DFT results

| formula | space group | case | functional | remark | total energy with respect to the R3c-ordered phase [meV per atom] |
|---|---|---|---|---|---|
| GaScO3 | R32 | R32 ordered phase, 12% dissimilar pairs | r2SCAN | doubtful: it includes the strain energy of another functional's geometry | 1.811 |